When the Ga₂AsP(110)–Os interface is calculated with r2SCAN with HSE06 band edges (remark: this method failed a lab check: a barrier's change between two contacts on one III–V crystal; this method failed a lab check: a barrier's change between two nitrides or other such compounds on Si or Ge), the Schottky barrier Φ_n is 0.91 eV and the Schottky barrier Φ_p is 0.89 eV.
When the CdTe(110)–Ti₃Rh₅ interface is calculated with r2SCAN with HSE06 band edges (remark: this method failed its lab check), the Schottky barrier Φ_n is 0.08 eV and the Schottky barrier Φ_p is 1.17 eV.
We ran r2SCAN with hybrid band edges on amorphous B0.8Si0.2O1.6 on SiGe (remark: a learned potential made the glass; this method failed its lab check) and found that its electron tunneling barrier is 3.948 eV and its hole tunneling barrier is 5.555 eV.
When Pbcn V2C(110) on Fm-3m Rb2PtCl6(110) is calculated with r2SCAN+rVV10 with HSE06 band edges (remark: this method failed a lab check: a barrier's change between two metals on one substrate), the Schottky barrier Φ_n is 0.37 eV and the Schottky barrier Φ_p is 2.64 eV.